DFT results

Formula; Case; Theory; Remark; Large-signal permittivity along c over ±1 MV/cm; Field-induced polarization at 1 MV/cm along c (stiffer field polarity) [μC/cm2]; Charged energy density at 1 MV/cm along c, in the less polarisable sense [J/cm³]; Field-induced polarization at 1 MV/cm along c (softer field polarity) [μC/cm2]; c-axis energy storage density (ESD) at 1 MV/cm for the softer polarity [J/cm³]
halite-structure MgO with 2 B at Mg sites plus 1 Mg vacancy, 16 formula units per cell; lowest arrangement found, stress-free, space group Fmm2, pseudocubic axes a ≤ b ≤ c, single domain at 0 K and fixed strain; PBEsol; "not checked against measurements; r2SCAN+rVV10 misses the rise in permittivity seen in real (Be,Mg)O films"; 12.3; 1.00; 0.50; 1.01; 0.51